DFT results

Within HSE06+BSE, monoclinic HfTiO$_{4}$ (C2/m) is found to have an E$_{b}$^exc of the direct-exciton ground state of 0.649 eV, an energy of the lowest optically active exciton of 3.982 eV and a 589 nm refractive index with excitonic contributions included of 2.299. Experiment gives HfTiO4 (orthorhombic, Pbcn) a refractive index of 2.2 (film, at 550 nm, annealed, XPS Hf:Ti 0.38:0.62).
Within HSE06+BSE, AlB5N6 (P3m1) (at 10 GPa) is found to have an E$_{b}$^exc of the direct-exciton ground state of 0.795 eV, an energy of the lowest optically active exciton of 5.457 eV and a 589 nm refractive index with excitonic contributions included of 2.200.
Within HSE06+BSE, zircon-type YVO$_{4}$ is found to have an E$_{b}$^exc of the direct-exciton ground state of 1.063 eV, an energy of the lowest optically active exciton of 4.075 eV and a 589 nm refractive index with excitonic contributions included of 2.101. In experiments on it, the refractive index is 1.97 (at 800 nm).
wolframite-type GaTaO$_{4}$ (P2/c) was studied in HSE06+BSE, where its E$_{b}$^exc of the direct-exciton ground state equals 0.564 eV and its 589 nm refractive index with excitonic contributions included equals 2.269.
Within HSE06+BSE, monoclinic K$_{2}$C$_{4}$N$_{4}$IBr (C2/m) is found to have an E$_{b}$^exc of the direct-exciton ground state of 2.217 eV and a 589 nm refractive index with excitonic contributions included of 1.712.
H4NF (P63mc) (at 6 GPa) was studied in HSE06+BSE, where its E$_{b}$^exc of the direct-exciton ground state equals 1.621 eV, its energy of the lowest optically active exciton equals 6.925 eV and its 589 nm refractive index with excitonic contributions included equals 1.441. As measured, H4NF (solid, P63mc) at ambient pressure has a refractive index of 1.315 (at 589 nm, hexagonal).
orthorhombic AlTaO$_{4}$ (Cmmm) was studied in HSE06+BSE, where its E$_{b}$^exc of the direct-exciton ground state equals 0.614 eV and its 589 nm refractive index with excitonic contributions included equals 2.143.
low cristobalite (SiO$_{2}$) was studied in HSE06+BSE, where its E$_{b}$^exc of the direct-exciton ground state equals 1.259 eV and its 589 nm refractive index with excitonic contributions included equals 1.527. Experiment gives it a refractive index of 1.487 (low-cristobalite, at 589 nm, 298 K, synthetic, mean index, white light, immersion). Experiment gives SiO2 (α-quartz, P3121) an exciton binding energy of 0.6 eV (single crystal, approximate, absorption edge minus first exciton peak).
monoclinic Cs$_{2}$KTlF$_{4}$ (Cm) was studied in HSE06+BSE, where its E$_{b}$^exc of the direct-exciton ground state equals 1.434 eV, its energy of the lowest optically active exciton equals 4.198 eV and its 589 nm refractive index with excitonic contributions included equals 1.777.
monoclinic CaSbO$_{2}$Cl (P2$_{1}$/m) (+1% (001) biaxial strain) was studied in G0W0+BSE, where its E$_{b}$^exc of the direct-exciton ground state equals 0.820 eV, its energy of the lowest optically active exciton equals 5.254 eV and its 589 nm refractive index with excitonic contributions included equals 2.020.
Within HSE06+BSE, rhombohedral RbTaO$_{3}$ (R$\bar{3}$) is found to have an E$_{b}$^exc of the direct-exciton ground state of 1.383 eV, an energy of the lowest optically active exciton of 4.738 eV and a 589 nm refractive index with excitonic contributions included of 1.969.
Within HSE06+BSE, monoclinic Ca$_{3}$Nb$_{2}$O$_{8}$ (C2/m) is found to have an E$_{b}$^exc of the direct-exciton ground state of 1.367 eV, an energy of the lowest optically active exciton of 4.848 eV and a 589 nm refractive index with excitonic contributions included of 1.935.
Within G0W0+BSE, w-BN (P6$_{3}$mc) (-1.5% [11$\bar{2}$0] uniaxial strain) is found to have an E$_{b}$^exc of the direct-exciton ground state of 0.495 eV and a 589 nm refractive index with excitonic contributions included of 2.185. Experimentally, unstrained BN (cubic, F-43m) has a refractive index of 2.097 (at 712.5 nm, 300 K). Experimentally, unstrained BN (hexagonal, P63/mmc) has an exciton binding energy of 130 meV.
Within HSE06+BSE, RbLiCl2 (P4/nmm) (+2.4% uniaxial strain along [001], other dimensions held) is found to have an E$_{b}$^exc of the direct-exciton ground state of 0.877 eV, an energy of the lowest optically active exciton of 5.437 eV and a 589 nm refractive index with excitonic contributions included of 1.738.
rhombohedral Ba$_{2}$YSbO$_{6}$ (R$\bar{3}$) (fixed Ba$_{2}$BiSbO$_{6}$ cell) was studied in HSE06+BSE, where its E$_{b}$^exc of the direct-exciton ground state equals 0.707 eV and its 589 nm refractive index with excitonic contributions included equals 2.048.
Within HSE06+BSE, orthorhombic ScGaAl$_{3}$N$_{5}$ (Imm2) is found to have an E$_{b}$^exc of the direct-exciton ground state of 0.333 eV and a 589 nm refractive index with excitonic contributions included of 2.285.